Task: estimate the r²SCAN result for the C-Cl pair (interstitial C and Cl on Mo's site) in Mo in Im-3m (108-site supercell, 3.83 Å apart, sharing no host neighbours, C beside 6 Mo).
Answer: distance of the chlorine atom from its nominal lattice position 0.42 Å